compound	symmetry	system	theory	remark	result
SrPtGa3	C2/c, #15	Si atom occupying a Ga lattice site (5-fold site), 1/18 substitution	LDA	doubtful: it includes the strain energy of another functional's geometry	substitution energy E_sub -0.16 eV
RuPtO4	I4_1md, #109	-	PBEsol	-	density of states within about 0.4 eV of the Fermi energy 0.460 states/eV per atom
CsRbHOCl	Cm	(010) surface, 10.8 Å film	PBEsol	-	electron affinity 1.81 eV
InGa2P3	P2, #3	neutral missing P atom (next to 3 Ga and 1 In), supercell of 24 atoms	r2SCAN+rVV10	-	calculated energy gap between occupied and unoccupied states 0.000 eV
Co2Pd2Ni	R3m, #160	-	PET-OMat-S (machine-learned potential)	-	elastic stiffness constant C44 61.38 GPa; Poisson's ratio (Hill) 0.320; longitudinal sound speed in the polycrystalline material 5.303 km s⁻¹; transverse sound velocity vt of the polycrystalline aggregate 2.727 km s⁻¹; Debye temperature (elastic) 388.5 K
CaPd4In2	-	(100) film, about 12 Å thick (on the ordered crystal's own axes), with Mg for the outermost Ca	HSEsol	-	calculated E_gap 0.00 eV
ScAg3Zn8	P3m1, #156	-	HSE03	-	density of states within about 0.4 eV of the Fermi energy 0.308 states/eV per atom
Pt3NiCuAl3	R3, #146	-	SG4	-	density of states within about 0.4 eV of the Fermi energy 0.431 states/eV per atom